Computed values

formula; symmetry; method; remark; ΔE_mix vs. Pa3̄ PdN₂ and Pa3̄ PdAs₂ [meV per atom]
Pd2As3N; P21; SCAN; doubtful: it includes the strain energy of another functional's geometry; 200.4
PdAsN; P2₁3; DFT (PBEsol); -; 143.8